Computed values

According to PBEsol ΔSCF on HSE06 geometries, an N atom (bonded to 2 Si at 1.73 Å and 1 Ga at 1.94 Å; 2.6 Å from the defect's centre; 1.2 Å into the amorphous Si3N4 from the interface at the Ga face (0001) of GaN) at an N vacancy (charge 0; spin moment 1 μB; 3.4 Å into the amorphous Si3N4 from the interface at the Ga face (0001) of GaN) in a stack of slab of GaN with Si₃N₄-covered polar faces (remark: atoms' shifts narrowly missed their lab check; one small model of the interface) has an initial-state contribution to the N 1s core-level shift relative to the same atom without the defect of 0.36 eV and a N 1s ΔBE, final-state part (with defect minus without, same atom) of -0.21 eV.